Calculated properties

S substituting for Si at the coincidence interface of Pnma NiSi(010) with Ta-terminated WC-type TaN(0001), 1 solute per 1.42 nm², 5:19 surface unit cell match, twist angle 7.4°, TaN strain 3.5% and -3% by DFT (PBEsol) (remark: not checked against measurements; an idealized interface, with no sites tried inside the TaN) → energy of the solute at its most stable segregation site minus that on a substitutional site in bulk NiSi -0.77 eV
OSG (SiCOH) with one methyl group per Si atom (modeled as Si22C22O33H66), reaction Si-CH3 + HCl → Si-Cl + CH4 of one molecule with one Si-CH3 bond, at one 1.85 Å bond picked for a low product, with the attacked Si bonded to 2 O and 2 C, and the leaving C to 3 H and 1 Si at angles of 110°, 111° and 112° to the bond, in the product by r2SCAN+rVV10 (remark: the glass is a bond-switching model) → internuclear distance r between the attacked silicon and the chlorine of the attacking molecule 2.06 angstrom
reaction H2O* + O* → 2 OH* on Si-terminated MnP-type RhSi(011) (axes b < a < c) by optB88-vdW//rev-vdW-DF2 (remark: not checked against measurements) → reaction energy with each species adsorbed separately -1.98 eV
amorphous InGaZnO4 of low density (5.24 g/cm³), Zn atom (bonded to 4 O; 3.78 Å from the defect) at interstitial H (charge -1; as H on metal; nearest metals Zn at 1.6 Å, Zn at 1.8 Å, Zn at 3.3 Å, Ga at 3.4 Å and Ga at 3.7 Å) by r2SCAN meta-GGA (remark: such values missed their lab check; a learned potential made the glass; usually not the lowest form at this charge) → electric quadrupole interaction constant C_Q(⁶⁷Zn) -28.1 MHz, η_Q 0.77
heavily N-doped diamond (Fd-3m, doping concentration 1.4 × 10²¹ cm⁻³, 0.781% of C lattice sites), periodic impurity array (q = 0), undoped r2SCAN latt. params., site sym. 3m, w/o SOC by r2SCAN meta-GGA (remark: not checked against measurements) → proportion of the CBM wavefunction residing on N 3.8 %, spin splitting at the bottom of the conduction band (E_minority − E_majority) -0.165 eV
gas-phase dissociative electron attachment e⁻ + MoCl5(NMe3) → MoCl5⁻ + NMe3 by PBE0-D3(BJ)//ωB97X-D3(BJ) (remark: not checked against measurements) → thermochemical threshold at 0 K -3.24 eV
Co-terminated fluorite CoSi2(100) with a flat, clean surface, smallest surface unit cell by r2SCAN + Boltzmann transport (remark: this method missed its lab check on pure metals) → surface diffuseness 1 − p (0 = fully specular) 0.347, excess resistivity × film thickness per surface, thick-film limit 5.68 μΩ cm nm, fraction of drift momentum lost in electron scattering, 1 - p, before relaxation (0 if specular) 0.351, resistivity size-effect coefficient per surface, Δρ × t, thick-film limit, diffuse limit (p = 0) 16.38 μΩ cm nm
monoclinic HfO2 (P21/c), interstitial B, charge +2, spin 1/2, about C1 symmetry, nucleus: O with 1 B at 1.44 Å and 3 Hf at 2.20 to 2.31 Å, 1.44 Å from the atom with the most spin by PBEsol on HSE06 geometries (remark: this charge is never the stable one; the sign means little, as η is near 1) → oxygen-17 quadrupole coupling constant (QCC) -3.38 MHz
amorphous HfO2 on an amorphous In2O3 substrate, Hf atom (bonded to 6 O at 1.96 to 2.47 Å; 3.4 Å from the defect's centre; 1.0 Å into the amorphous HfO2 from the interface) at an O vacancy with added NH (charge +2; 1.3 Å into the amorphous In2O3 from the interface) in a stack by r2SCAN ΔSCF on HSE06 geometries (remark: atoms' shifts narrowly missed their lab check; one small model of the interface; includes a wider rearrangement of the stack; the frozen core made Hf's shifts 21% too large in test molecules) → E_B(Hf 4f, with defect) − E_B(Hf 4f, same atom without defect) 0.19 eV
amorphous In-Zn oxide (In:Zn = 1:5), O atom (bonded to 4 Zn; 3.50 Å from the defect) at an O vacancy (charge 0; the missing O was bonded to 1 In and 3 Zn; nearest metals Zn at 1.6 Å, Zn at 1.7 Å, In at 2.2 Å, Zn at 2.6 Å and Zn at 3.1 Å) by r2SCAN meta-GGA (remark: such values missed their lab check; a learned potential made the glass) → oxygen-17 quadrupolar coupling C_Q -2.65 MHz, η_Q 0.33
bare W(110), reaction [C5H7O2]* + Ru(tmm)(CO)3 → [C5H7O2]Ru(tmm)(CO)2* + CO (Ru(tmm)(CO)3 = tricarbonyl(trimethylenemethane)ruthenium) at a full inhibitor layer of acetylacetone (enol) (bound by Hacac → C5H7O2* + ½ H2; 2.7 per nm²), 1.48 nm² cell by optB88-vdW//r2SCAN+rVV10 (remark: not checked against measurements) → reaction energy with the products still adsorbed, referenced to the separated reactants 0.73 eV, ΔE_rxn (separated reactants → separated products) 2.22 eV
the third intermediate in the aqueous cleavage of the Si-Sn bond of SiF3-SnH3 (a cluster model of SiGeSn) by OH⁻, 3 further explicit waters, etchant at 1 mol/L, associative path; at this point: with the bond broken and a new group on the center by ωB97M-V/SMD//B3LYP-D4 → IAO charge on the central Si atom 2.03 e, charge of the departing Sn atom in the intrinsic atomic orbital basis -0.09 e
otherwise clean silicon (001)-(2×1) surface, reaction GeH3* → GeH2* + H* (decomposition of an adsorbed fragment; the group's H moves to a surface Si atom that is bonded to its site, and its Ge atom bonds to a surface Si atom that is bonded to its site) at neighbouring atoms of two dimers in one row (Si-GeH3 and Si-H), slab model with a 2.36 nm² lateral cell by transition-state theory on RPBE//r2SCAN+rVV10 (remark: r2SCAN+rVV10 missed its lab check on barriers; a state with two lone dangling bonds may have a lower, spin-polarized form; the path was followed in a higher electronic state) → lg(k/s⁻¹) at 400 °C 9.3, lg(k/s⁻¹) at 600 °C 10.0, lg(k/s⁻¹) at 800 °C 10.4, lg(k/s⁻¹) at 1000 °C 10.7
amorphous InZnO_x (In/Zn = 1/2), In atom (neighbours O at 2.07, 2.14, 2.16, 2.17 and 2.22 Å; nearest metal Zn at 2.86 Å; 2.66 Å from the defect) at interstitial H (charge +1; as a hydroxyl; nearest metals Zn at 2.4 Å, Zn at 2.6 Å, Zn at 2.6 Å, In at 2.7 Å and In at 2.8 Å) by HSE06 on r2SCAN geometries (remark: such values missed their lab check, which had only other elements; a learned potential made the glass) → ¹¹⁵In NMR quadrupolar coupling parameter C_Q 169 MHz, η_Q 0.73
amorphous In-Ga-Zn-O (In:Ga:Zn = 2:1:2), Zn atom (bonded to 4 O at 1.82 to 2.32 Å), sample 2, generated by quenching, no defect introduced by r2SCAN with semicore states (remark: such values missed their lab check; a learned potential made the glass) → electric quadrupole interaction constant C_Q(⁶⁷Zn) -39.9 MHz
the gas-phase addition MoOCl4 + BH3 → MoH(BH2O)Cl4 by PW6B95-D3(BJ)//ωB97X-D3(BJ) (remark: not checked against measurements; one step's saddle wasn't found in DFT) → 298 K enthalpy of the transition structure for elementary step 1 of 2 on the singlet PES relative to infinitely separated reactants 0.7 kJ mol⁻¹
surface reaction COH_ads → OH_ads + C_ads over Mo(321) by harmonic transition-state theory on RPBE//rev-vdW-DF2 → decadic logarithm of the forward rate coefficient in s⁻¹ at 200 °C 10.5, decadic logarithm of the forward rate coefficient in s⁻¹ at 300 °C 11.0, decadic logarithm of the forward rate coefficient in s⁻¹ at 400 °C 11.3, log10(k_rev/s⁻¹) at 300 °C, per site at unit coverages -5.1
Ga2O3 (amorphous), reaction Ga-O + H2O → Ga-OH + H-O of one molecule with one Ga-O bond, for cleavage of one 1.89 Å bond selected for a low transition-state energy, where the attacked Ga has 5 O neighbors and the departing O has 3 Ga neighbors, with angles of 103° and 118° to the bond at that O by PBE0-D3(BJ) on r2SCAN+rVV10 geometries (remark: barely checked against measurements; a learned potential made the glass; other bonds change too; probably about 0.2 eV too low, to judge by coupled cluster on molecules; the search is unsure in glasses with a metal; next to no barrier is left with zero-point energy) → reaction barrier measured from the molecule's most stable state beside the bond 0.01 eV
HfSi2 (Cmcm), vacancy-mediated Si self-diffusion jump, Si(4c) → Si(4c) jump between equivalent sites, d = 2.39 Å, fractional displacement (0, -0.11, -0.5), site with nearest neighbor Si at 2.39 Å by RPBE + a wind-force scattering model (remark: the same calculation in r2SCAN missed its lab check; the calculated sign isn't robust; its sign is often wrong in transition metals) → electron-wind coefficient K = Z*_wind ρ for current along the jump (negative for a push along the electron flow) -24 μΩ-cm
amorphous In-Ga-Zn-O (In:Ga:Zn = 3:2:1), O atom (bonded to 1 In, 2 Ga and 1 Zn; 3.17 Å from the defect) at an O vacancy holding one H (charge +1; as H on metal; the missing O was bonded to 2 In and 2 Ga; nearest metals In at 2.0 Å, Ga at 2.3 Å, In at 2.3 Å, Ga at 2.4 Å and In at 2.9 Å) by HSE06 on r2SCAN geometries (remark: such values missed their lab check; a learned potential made the glass) → oxygen-17 quadrupolar coupling C_Q 3.55 MHz
purple plague (AuAl2), orientation-averaged, single crystal, diffuse surface scattering (p = 0) by RPBE + a Boltzmann size-effect model (remark: not checked against measurements; its bulk resistivity comes from a calculation that missed its lab check) → thin-film resistivity at 295 K and 5 nm thickness 16.0 μΩ-cm, thin-film resistivity at 295 K and 10 nm thickness 11.4 μΩ-cm, thin-film resistivity at 295 K and 20 nm thickness 8.92 μΩ-cm, thin-film resistivity at 295 K and 50 nm thickness 7.35 μΩ-cm
amorphous In-Ga-Zn oxide (In:Ga:Zn = 1:3:6), O atom (neighbours Ga at 1.87 Å (which has 4 O), Ga at 1.88 Å (4 O), Zn at 2.07 Å (4 O); 3.44 Å from the defect) at interstitial H (charge -1; as H on metal; nearest metals Zn at 1.6 Å, Ga at 2.4 Å, Zn at 2.8 Å, Zn at 2.9 Å and Zn at 3.0 Å) by r2SCAN ΔSCF (remark: not checked against measurements; a learned potential made the glass; usually not the lowest form at this charge; without the cell's charged background, about 0.2 eV higher per unit of positive charge) → O 1s XPS binding energy shift vs. the mean over O atoms in the defect-free film 0.38 eV
dissociation of SiCl2OC(CH3)(CHC(CH3)(O))* into SiClOC(CH3)(CHC(CH3)(O))* and Cl* on Si-terminated PtSi(011) (lattice parameters b < a < c) by rev-vdW-DF2 (remark: not checked against measurements) → reaction energy with each species adsorbed separately -0.35 eV
single gas-phase pair of neutral Nb and Tc atoms, lowest state identified, spin-unrestricted SCF by scalar-relativistic LDA (remark: unlike r2SCAN's) → N_α − N_β at R = 0.3 Å 0.00, N_α − N_β at R = 0.4 Å 2, N_α − N_β at R = 0.5 Å 0.00, N_α − N_β at R = 0.7 Å 0.00